First-principles data

crystal & system & functional & Li Bader charge [e] & total ligand charge from Bader analysis [e] & Δz of the Li atom (positive outward) [angstrom] & shortest bond length between the Li atom and the surface [angstrom] & remaining surface coordination of the Li atom, ligands excluded \\
\hline
LiF(100) surface & top Li atom (originally bonded to 5 F) carrying 1 CH3 (the surface has 1 F fewer), periodic surface cell, 1.18 nm² in area & r2SCAN+rVV10 & 0.91 & -0.86 & 0.03 & 1.95 & 4 \\